Calculated properties

Task: estimate the DFT-r2SCAN result for an O atom (bonded to 2 In and 2 Ga at 1.89 to 2.40 Å) in a-InGaZnO (In:Ga:Zn = 2:3:1) (defect-free, quenched sample 6) (remark: such values missed their lab check; a learned potential made the glass).
Answer: quadrupole coupling C_Q of ¹⁷O 4.19 MHz and field-gradient asymmetry η 0.69

Q: What does DFT-r2SCAN give for an O atom (neighbours Zn at 1.93 Å (which has 4 O), Zn at 2.00 Å (3 O), In at 2.15 Å (5 O), Zn at 2.45 Å (6 O); 2.92 Å from the defect) at interstitial H (charge -1; as H on metal; nearest metals Zn at 1.6 Å, Zn at 1.8 Å, Zn at 2.5 Å, In at 2.9 Å and Zn at 3.3 Å) in amorphous In-Zn oxide (In:Zn = 1:2) (remark: such values missed their lab check; a learned potential made the glass; usually not the lowest form at this charge)?
A: The quadrupole coupling C_Q of ¹⁷O is 2.66 MHz and the field-gradient asymmetry η is 0.29.

Task: estimate the DFT-r2SCAN result for an O atom (neighbours Ga at 1.81 Å (which has 4 O), Zn at 1.88 Å (4 O), Zn at 2.05 Å (4 O); 2.63 Å from the defect) at an O vacancy (charge +2; the missing O was bonded to 2 In and 1 Ga; nearest metals In at 2.3 Å, Ga at 2.7 Å, In at 2.8 Å, Ga at 3.1 Å and Ga at 3.3 Å) in a-InGaZnO (In:Ga:Zn = 1:4:1) (remark: such values missed their lab check; a learned potential made the glass).
Answer: quadrupole coupling C_Q of ¹⁷O -5.14 MHz and field-gradient asymmetry η 0.72

Task: estimate the HSE06 on r²SCAN geometries result for an O atom (bonded to 1 In and 3 Zn; 2.56 Å from the defect) at an O vacancy with one H 2.1 Å away (charge -1; as H on metal; the missing O was bonded to 1 Ga and 3 Zn; the metals nearest to the vacant site are Ga at 1.5 Å, Zn at 1.7 Å, Zn at 1.8 Å, Zn at 2.0 Å and Zn at 3.3 Å) in amorphous In-Ga-Zn oxide (In:Ga:Zn = 1:1:2) (remark: such values missed their lab check; a learned potential made the glass; it may ionize in a larger cell; metals trap two of the electrons, and in HSE06 such forms are almost never as stable as charge +1).
Answer: quadrupole coupling C_Q of ¹⁷O -2.36 MHz

Task: estimate the HSE06 on r²SCAN geometries result for an O atom (bonded to 1 In and 3 Zn; 2.88 Å from the defect) at an O vacancy holding one H (charge +1; as H on metal; the missing O was bonded to 1 In, 1 Ga and 2 Zn; nearest metals Zn at 1.8 Å, Zn at 1.9 Å, In at 2.2 Å, Ga at 2.3 Å and Zn at 3.4 Å) in a-InGaZnO (In:Ga:Zn = 2:1:3) (remark: such values missed their lab check; a learned potential made the glass).
Answer: quadrupole coupling C_Q of ¹⁷O 1.67 MHz

Task: estimate the LAK on r²SCAN geometries result for an O atom (bonded to 1 Ga and 3 Zn; 3.26 Å from the defect) at an O vacancy (charge 0; the missing O was bonded to 4 Zn; nearest metals Zn at 1.5 Å, Zn at 1.6 Å, Zn at 1.9 Å, Zn at 2.2 Å and Zn at 3.1 Å) in Ga-Zn-O in the amorphous phase (Ga:Zn at. ratio 1:2) (remark: such values missed their lab check; a learned potential made the glass).
Answer: quadrupole coupling C_Q of ¹⁷O 3.12 MHz

Q: What does DFT-r2SCAN give for an O atom (bonded to 2 In and 1 Ga at 1.78 to 2.18 Å) in In-Ga-O in the amorphous phase (In:Ga at. ratio 3:1) (defect-free, quenched sample 6) (remark: such values missed their lab check; a learned potential made the glass)?
A: The quadrupole coupling C_Q of ¹⁷O is 5.91 MHz and the field-gradient asymmetry η is 0.21.

Q: What does HSE06 on r²SCAN geometries give for an O atom (neighbours Ga at 1.88 Å (which has 5 O), Ga at 2.08 Å (5 O), In at 2.17 Å (5 O), In at 2.34 Å (5 O); 1.56 Å from the defect) at an O vacancy (charge +2; the missing O was bonded to 2 In and 1 Ga; nearest metals Ga at 2.0 Å, In at 2.1 Å, In at 2.5 Å, In at 3.0 Å and In at 3.2 Å) in In-Ga-O in the amorphous phase (In:Ga at. ratio 1:2) (remark: such values missed their lab check; a learned potential made the glass)?
A: The quadrupole coupling C_Q of ¹⁷O is 1.76 MHz and the field-gradient asymmetry η is 0.07.

Task: estimate the LAK on r²SCAN geometries result for an O atom (bonded to 3 In; to 4 In without the defect; 2.95 Å from the defect) at an O vacancy holding one H (charge +1; as H on metal; the missing O was bonded to 1 In and 2 Zn; nearest metals Zn at 1.8 Å, Zn at 1.9 Å, In at 2.0 Å, In at 3.2 Å and In at 3.7 Å) in amorphous In-Zn oxide (In:Zn = 5:1) (remark: such values missed their lab check; a learned potential made the glass; the sign means little, as η is near 1).
Answer: quadrupole coupling C_Q of ¹⁷O 3.03 MHz

Q: What does HSE06 on r²SCAN geometries give for an O atom (bonded to 4 Zn; 2.86 Å from the defect) at interstitial H (charge -1; as H on metal; nearest metals Zn at 1.6 Å, Zn at 1.7 Å, Zn at 2.8 Å, Zn at 3.1 Å and Zn at 3.2 Å) in amorphous Ga-Zn oxide (Ga:Zn = 1:5) (remark: such values missed their lab check; a learned potential made the glass; usually not the lowest form at this charge; includes a lasting rearrangement of the glass)?
A: The quadrupole coupling C_Q of ¹⁷O is -1.60 MHz.

Task: estimate the DFT-r2SCAN result for an O atom (bonded to 1 In and 2 Ga; 3.50 Å from the defect) at interstitial H (charge -1; as a hydroxyl; nearest metals Ga at 2.2 Å, Ga at 2.4 Å, In at 2.7 Å, In at 3.0 Å and Ga at 3.2 Å) in In-Ga-O in the amorphous phase (In:Ga at. ratio 1:5) (remark: such values missed their lab check; a learned potential made the glass; metals trap two of the electrons, and in HSE06 such forms are almost never as stable as charge +1; includes a lasting rearrangement of the glass).
Answer: quadrupole coupling C_Q of ¹⁷O 4.10 MHz and field-gradient asymmetry η 0.69

Q: What does DFT-r2SCAN give for an O atom (bonded to 2 In and 1 Ga; 2.95 Å from the defect) at interstitial H (charge -1; as H on metal; nearest metals In at 1.8 Å, In at 2.3 Å, In at 2.7 Å, In at 3.0 Å and Ga at 3.2 Å) in a-InGaZnO (In:Ga:Zn = 3:1:1) (remark: such values missed their lab check; a learned potential made the glass; usually not the lowest form at this charge)?
A: The quadrupole coupling C_Q of ¹⁷O is 3.09 MHz and the field-gradient asymmetry η is 0.80.

Task: estimate the HSE06 on r²SCAN geometries result for an O atom (bonded to 1 In and 3 Zn; 2.94 Å from the defect) at interstitial H (charge -1; as H on metal; nearest metals Zn at 1.7 Å, In at 1.9 Å, Zn at 2.7 Å, Zn at 2.8 Å and Zn at 3.0 Å) in In-Zn-O in the amorphous phase (In:Zn at. ratio 1:5) (remark: such values missed their lab check; a learned potential made the glass; usually not the lowest form at this charge; includes a lasting rearrangement of the glass; the sign means little, as η is near 1).
Answer: quadrupole coupling C_Q of ¹⁷O 1.68 MHz

Q: What does DFT-r2SCAN give for an O atom (bonded to 3 Ga; 2.50 Å from the defect) at an O vacancy with one H 2.1 Å away (charge -1; as H on metal; the missing O was bonded to 3 Ga; the metals nearest to the vacant site are Ga at 1.5 Å, Ga at 1.6 Å, Ga at 2.1 Å, Ga at 3.2 Å and Zn at 3.3 Å) in Ga-Zn-O in the amorphous phase (Ga:Zn at. ratio 5:1) (remark: such values missed their lab check; a learned potential made the glass; metals trap two of the electrons)?
A: The quadrupole coupling C_Q of ¹⁷O is 5.25 MHz and the field-gradient asymmetry η is 0.41.

Q: What does HSE06 on r²SCAN geometries give for an O atom (bonded to 4 Zn; 4.00 Å from the defect) at an O vacancy (charge +2; the missing O was bonded to 4 Zn; nearest metals Zn at 1.5 Å, Zn at 1.9 Å, Zn at 2.8 Å, Zn at 2.9 Å and Zn at 3.0 Å) in In-Zn-O in the amorphous phase (In:Zn at. ratio 1:3) (remark: such values missed their lab check; a learned potential made the glass; includes a lasting rearrangement of the glass)?
A: The quadrupole coupling C_Q of ¹⁷O is -3.04 MHz.

Task: estimate the DFT-r2SCAN result for an O atom (bonded to 1 In, 2 Ga and 1 Zn; 3.51 Å from the defect) at interstitial H (charge -1; as H on metal; nearest metals In at 1.8 Å, Ga at 2.5 Å, Zn at 2.7 Å, In at 3.0 Å and Ga at 3.1 Å) in a-InGaZnO (In:Ga:Zn = 3:2:1) (remark: such values missed their lab check; a learned potential made the glass; usually not the lowest form at this charge).
Answer: quadrupole coupling C_Q of ¹⁷O -2.69 MHz and field-gradient asymmetry η 0.74

Task: estimate the LAK on r²SCAN geometries result for an O atom (bonded to 2 In and 2 Zn; 2.83 Å from the defect) at an O vacancy with one H 3.3 Å away (charge -1; as H on metal; the missing O was bonded to 2 In and 2 Zn; the metals nearest to the vacant site are In at 1.6 Å, Zn at 1.8 Å, Zn at 2.0 Å, Zn at 2.3 Å and Zn at 3.6 Å) in amorphous In-Ga-Zn oxide (In:Ga:Zn = 5:1:6) (remark: such values missed their lab check; a learned potential made the glass; it may ionize in a larger cell; metals trap two of the electrons, and in HSE06 such forms are almost never as stable as charge +1).
Answer: quadrupole coupling C_Q of ¹⁷O -2.57 MHz

Q: What does HSE06 on r²SCAN geometries give for an O atom (bonded to 3 Ga at 1.85 to 1.95 Å) (the 2nd highest in coupling of 4 such) in amorphous Ga2O3 (defect-free, quenched sample 7) (remark: such values missed their lab check; a learned potential made the glass)?
A: The quadrupole coupling C_Q of ¹⁷O is 5.75 MHz.

Q: What does HSE06 on r²SCAN geometries give for an O atom (bonded to 1 Ga and 3 Zn; 3.13 Å from the defect) at an O vacancy holding one H (charge -1; as H on metal; the missing O was bonded to 2 Ga and 1 Zn; nearest metals Ga at 1.2 Å, Ga at 1.8 Å, Zn at 2.1 Å, Ga at 3.4 Å and Ga at 3.7 Å) in Ga-Zn-O in the amorphous phase (Ga:Zn at. ratio 1:1) (remark: such values missed their lab check; a learned potential made the glass; metals trap two of the electrons)?
A: The quadrupole coupling C_Q of ¹⁷O is 2.46 MHz.

Q: What does LAK on r²SCAN geometries give for an O atom (bonded to 3 In, 1 Ga and 1 Zn; 2.48 Å from the defect) at an O vacancy with one H 2.3 Å away (charge +1; as H on metal; the missing O was bonded to 1 In, 1 Ga and 2 Zn; the metals nearest to the vacant site are Ga at 2.0 Å, Zn at 2.2 Å, Zn at 2.4 Å, In at 3.0 Å and Ga at 3.1 Å) in InGaZnO4 in the amorphous state (remark: such values missed their lab check; a learned potential made the glass)?
A: The quadrupole coupling C_Q of ¹⁷O is 2.20 MHz.

Q: What does DFT-r2SCAN give for an O atom (bonded to 3 Ga at 1.80 to 1.97 Å) in a-InGaZnO (In:Ga:Zn = 1:2:1) (defect-free, quenched sample 8) (remark: such values missed their lab check; a learned potential made the glass)?
A: The quadrupole coupling C_Q of ¹⁷O is 5.71 MHz and the field-gradient asymmetry η is 0.60.

Q: What does HSE06 on r²SCAN geometries give for an O atom (bonded to 1 In and 3 Zn; 2.95 Å from the defect) at an O vacancy holding one H (charge -1; as H on metal; the missing O was bonded to 1 In and 3 Zn; nearest metals Zn at 1.7 Å, Zn at 1.9 Å, Zn at 2.0 Å, In at 2.4 Å and Zn at 3.6 Å) in a-InGaZnO (In:Ga:Zn = 1:1:4) (remark: such values missed their lab check; a learned potential made the glass; it may ionize in a larger cell; metals trap two of the electrons, and in HSE06 such forms are almost never as stable as charge +1; includes a lasting rearrangement of the glass; the sign means little, as η is near 1)?
A: The quadrupole coupling C_Q of ¹⁷O is 1.65 MHz.

Q: What does HSE06 on r²SCAN geometries give for an O atom (bonded to 4 In at 2.06 to 2.36 Å) in In-Ga-O in the amorphous phase (In:Ga at. ratio 2:1) (defect-free, quenched sample 4) (remark: such values missed their lab check; a learned potential made the glass)?
A: The quadrupole coupling C_Q of ¹⁷O is 1.53 MHz.

Task: estimate the HSE06 on r²SCAN geometries result for an O atom (bonded to 2 In and 2 Zn; 2.64 Å from the defect) at interstitial H (charge -1; as H on metal; nearest metals Zn at 1.8 Å, In at 1.9 Å, Zn at 2.3 Å, Zn at 2.9 Å and In at 3.5 Å) in In-Zn-O in the amorphous phase (In:Zn at. ratio 2:1) (remark: such values missed their lab check; a learned potential made the glass; usually not the lowest form at this charge).
Answer: quadrupole coupling C_Q of ¹⁷O 1.62 MHz